Simulation summary

| compound | symmetry | functional | result | measured |
|---|---|---|---|---|
| manganese platinum oxide (MnPtO₃) | Imm2, No. 44 | r²SCAN | density ρ 9.06 g/cm3; energy relative to competing phases 306 meV/atom; atomisation energy per atom 4.59 eV atom⁻¹; DOS at the Fermi level 0.19 per eV per atom | - |
| Fe₂Al₅ intermetallic | C2/m, No. 12 | r²SCAN | E_form -0.2 eV atom⁻¹ | Fe2Al5 (Cmcm): formation enthalpy -178 kJ/mol (298 K, reaction of elemental powders, possibly incomplete, DSC reaction synthesis) |